First-principles data

We ran LAK on r2SCAN geometries on a Zn atom (neighbours O at 1.86, 1.95 and 2.10 Å; H at 1.69 Å; nearest metal Zn at 2.70 Å; 1.69 Å from the defect) at an O vacancy holding one H (charge 0; as H on metal; the missing O was bonded to 1 In and 3 Zn; nearest metals Zn at 1.9 Å, Zn at 2.1 Å, Zn at 2.3 Å, In at 2.5 Å and Ga at 3.7 Å) in amorphous InGaZnO₄ generated with a cooling rate of 270 K/ps (remark: a learned potential made the glass; the structure isn't a minimum in HSE06; this form is never the stable one in HSE06) and found that its net s spin on the atom (in its PAW sphere) is 0.004 electrons, its net p spin on the atom (in its PAW sphere) is 0.005 electrons and its net d spin on the atom (in its PAW sphere) is 0.002 electrons. We ran HSE06 on r2SCAN geometries on a Ga atom (neighbours O at 1.83, 1.90 and 1.91 Å; nearest metal Ga at 3.12 Å; 1.72 Å from the defect) with the most spin in its sphere at an O vacancy holding one H (charge 0; as H on metal; the missing O was bonded to 3 Ga; nearest metals Ga at 1.7 Å, Ga at 1.9 Å, Ga at 2.3 Å, Zn at 3.4 Å and Zn at 3.7 Å) in gallium zinc oxide (amorphous, 1 Ga per 2 Zn) (remark: a learned potential made the glass; it may ionize in a larger cell; this form is never the stable one in HSE06) and found that its net s spin on the atom (in its PAW sphere) is 0.166 electrons, its net p spin on the atom (in its PAW sphere) is 0.104 electrons and its net d spin on the atom (in its PAW sphere) is 0.005 electrons. When an O atom (neighbours Ga at 1.88 Å (which has 5 O), Ga at 1.89 Å (3 O), Zn at 2.01 Å (4 O); 2.89 Å from the defect) at an O vacancy (charge +1; the missing O was bonded to 3 Ga; nearest metals Ga at 1.9 Å, Ga at 2.1 Å, Ga at 2.9 Å, Ga at 3.0 Å and Zn at 3.5 Å) in gallium zinc oxide (amorphous, 5 Ga per 1 Zn) is calculated with HSE06 on r2SCAN geometries (remark: a learned potential made the glass; this form is never the stable one in HSE06), the net s spin on the atom (in its PAW sphere) is 0.006 electrons and the net p spin on the atom (in its PAW sphere) is 0.053 electrons. We ran r²SCAN on an O atom (neighbours Ga at 1.87 Å (which has 4 O), Zn at 2.02 Å (3 O), Zn at 2.10 Å (4 O), Ga at 2.31 Å (4 O); 2.75 Å from the defect) at an O vacancy holding one H (charge 0; as H on metal; the missing O was bonded to 2 Ga and 1 Zn; nearest metals Zn at 1.7 Å, Ga at 1.8 Å, Ga at 2.2 Å, Zn at 3.8 Å and Zn at 3.8 Å) in gallium zinc oxide (amorphous, 2 Ga per 1 Zn) (remark: a learned potential made the glass; the structure isn't a minimum in HSE06; it may ionize in a larger cell; this form is never the stable one in HSE06) and found that its net s spin on the atom (in its PAW sphere) is 0.012 electrons and its net p spin on the atom (in its PAW sphere) is 0.040 electrons. When an O atom (neighbours Zn at 1.85 Å (which has 3 O), Zn at 1.98 Å (5 O), In at 2.17 Å (4 O); 2.78 Å from the defect) at an O vacancy holding one H (charge 0; as H on metal; the missing O was bonded to 1 In, 1 Ga and 2 Zn; nearest metals Ga at 1.9 Å, Zn at 2.0 Å, Zn at 2.3 Å, In at 2.8 Å and Ga at 3.6 Å) in amorphous In-Ga-Zn oxide (In:Ga:Zn = 1:3:6) is calculated with LAK on r2SCAN geometries (remark: a learned potential made the glass; it may ionize in a larger cell; this form is never the stable one in HSE06), the net s spin on the atom (in its PAW sphere) is 0.008 electrons and the net p spin on the atom (in its PAW sphere) is 0.057 electrons. We ran r²SCAN on an O atom (neighbours Zn at 2.07 Å (which has 4 O), In at 2.10 Å (3 O), In at 2.13 Å (5 O), In at 2.27 Å (6 O); 4.04 Å from the defect) at an O vacancy holding one H (charge 0; as H on metal; the missing O was bonded to 3 In; nearest metals In at 2.1 Å, In at 2.2 Å, In at 2.8 Å, In at 2.9 Å and In at 3.5 Å) in indium zinc oxide (amorphous, 2 In per 1 Zn) (remark: a learned potential made the glass; the structure isn't a minimum in HSE06; this form is never the stable one in HSE06) and found that its net s spin on the atom (in its PAW sphere) is 0.007 electrons and its net p spin on the atom (in its PAW sphere) is 0.094 electrons.